DFT results

- Be/Sn co-doped zinc-blende GaN (4.17% Be and 4.17% Sn, as fractions of cation sites), zero stress, one Ga44Be2Sn2N48 special quasirandom structure (SQS): r2SCAN (remark: not checked against measurements) unit-cell edge length a 4.498 Å
- Ca-Hf co-doped wurtzite Al0.67Sc0.33N with 4.17% Ca and 4.17% Hf on the cation sites, zero stress, one Al28Sc16Hf2Ca2N48 special quasirandom structure (SQS): r2SCAN (remark: not checked against measurements) unit-cell edge length a 3.316 Å, lattice constant c 5.037 Å
- rutile TiO2 with 1 La for Ti and 1 interstitial Li in 16 formula units, lowest arrangement found, stress-free, space group P1, the ideal rutile cell's axes a ≤ b: LDA (remark: not checked against measurements; the rutile cell is partly reconstructed; the rutile cell can't hold a distortion that may lower it) unit-cell edge length a 4.590 Å, lattice parameter b 4.636 Å, lattice parameter c 2.973 Å, cell volume per formula unit 31.62 Å3, max(abs(α − 90°), abs(β − 90°), abs(γ − 90°)) 0.7 deg
- Ca-doped zinc-blende ZnS (25% of cations replaced), zero stress, one Zn36Ca12S48 special quasirandom structure (SQS): PBEsol (remark: not checked against measurements) unit-cell edge length a 5.538 Å
- BaZrO3 perovskite (1 Zr_Ba + 1 Ba vacancy per 8 f.u.), most favourable arrangement found, vanishing stress tensor, Pmm2, pseudocubic setting with a ≤ b ≤ c: LDA (remark: not checked against measurements) unit-cell edge length a 4.072 Å, lattice parameter b 4.103 Å, lattice parameter c 4.123 Å, cell volume per formula unit 68.89 Å3, mean octahedron–anion–octahedron bond angle 161.4 deg
- In-doped zinc-blende ZnO (8.33% of cation sites) with 4.17% compensating cation vacancies, zero stress, one Zn42In4O48 special quasirandom structure (SQS): r2SCAN (remark: not checked against measurements) unit-cell edge length a 4.569 Å
- Be-Hf co-doped wurtzite GaN with 8.33% Be and 8.33% Hf on the cation sites, zero stress, one Ga40Be4Hf4N48 special quasirandom structure (SQS): r2SCAN+rVV10 (remark: not checked against measurements) unit-cell edge length a 3.185 Å, lattice constant c 5.146 Å
- layered h-Al0.75Sc0.25N (constrained flat) doped with 2.08 cat.% Be and with O on 2.08% of the anion sites, zero stress, one Al35Sc12BeN47O special quasirandom structure (SQS): r2SCAN (remark: not checked against measurements) unit-cell edge length a 3.391 Å, lattice constant c 4.260 Å